Computed values

Ga2AlAs2Bi (I-4m2)
functional: PBE
density: 5.457 g/cm³
mean distance to the nearest neighbour: 2.557 Å
lattice constant a: 4.228 Å
lattice constant c: 17.88 Å
mean distance from the Bi site to its 4 nearest neighbours: 2.713 Å

hexagonal BaVSe3, +2% (0001) biaxial strain
functional: PBEsol
remark: doubtful: the k-mesh, or the interpolation on it, may be too coarse
largest spin moment on one atom: 1.011 μB